First-principles data

According to r2SCAN meta-GGA, the (111) facet of inverse perovskite Ca₃OPb (terminated by half a layer of O over Ca₃Pb) has a shift of the outer O atoms toward the vacuum, relative to the slab midplane of -0.41 Å.